Simulation summary

r2SCAN+U shifted to the HSE06 gap gives RbNa2CeBr6 (space group R3) a refractive index at long wavelengths of 1.61, an electronic permittivity of 2.59, a refractive index at 589 nm of 1.63, a birefringence at long wavelengths of 0.001, a birefringence at 589 nm of 0.001 and a Abbe number of 50. r2SCAN gives CuAlGeS4 (space group I-4) a field gradient Vzz (S) of 13.3 ×10²¹ V/m², a field gradient's asymmetry (S) of 0.70, a quadrupole coupling size (S) of 22.4 MHz and a highest NQR line (S) of 12.1 MHz. r2SCAN gives Ni3Ge (space group I4/mmm) a unscreened plasma energy of free electrons of 5.28 eV, a least unscreened plasma energy over polarisations of 4.49 eV, a lowest plasmon of 18.80 eV, a plasmonic quality −ε1/ε2 at 633 nm of 0.52, a sunlight absorbed by an opaque piece of 36 % and a daylight through a 10 nm film of 29 %. r2SCAN gives LaY2Al9 (space group R-3m) an electrons per atom (filled shells, La 5d) of 2.4, a band centre from the Fermi level (filled shells, La 5d) of -2.31 eV, an electrons per atom (filled shells, La 4f) of 0.2, a band centre from the Fermi level (filled shells, La 4f) of -1.31 eV, an electrons per atom (filled shells, Y 4d) of 2.2 and a band centre from the Fermi level (filled shells, Y 4d) of -2.08 eV.